At the HSE level, a Li$_\text{C}$ center in C (space group #227) (charge -2, spin 1/2, about C3v symmetry, nucleus: Li with 7 C at 1.70 to 2.40 Å, part of the defect, 1.86 Å from the atom with the most spin) shows a principal ⁷Li hyperfine value (smallest in size) of 5.69 MHz, a principal ⁷Li hyperfine value (middle in size) of 5.69 MHz and a principal ⁷Li hyperfine value (largest in size) of 24.5 MHz.